Simulation summary

| crystal | symmetry | method | result | experiment |
|---|---|---|---|---|
| ThGeS | I4/mmm | r2SCAN+rVV10 | crystal density 8.37 g/cc; formation energy ΔEcp relative to the most competing phases -103 meV atom⁻¹; cohesive energy 6.11 eV atom⁻¹; D(EF) 0.22 per eV per atom | ThGeS (tetragonal, P4/nmm): density 8.32 g/cm³ (powder, directly measured density) |
| Zr₃GeO₈ | I4̄2m | r²SCAN | crystal density 5.97 g/cc; formation energy ΔEcp relative to the most competing phases 2 meV atom⁻¹; cohesive energy 6.91 eV atom⁻¹ | - |
| MgV2O5 | Cmcm | r²SCAN | crystal density 3.40 g/cc; formation energy ΔEcp relative to the most competing phases 32 meV atom⁻¹; cohesive energy 5.89 eV atom⁻¹ | - |
| Sc3SiS2 | Immm | r²SCAN | crystal density 3.36 g/cc; formation energy ΔEcp relative to the most competing phases 10 meV atom⁻¹; cohesive energy 5.48 eV atom⁻¹; D(EF) 0.29 per eV per atom | - |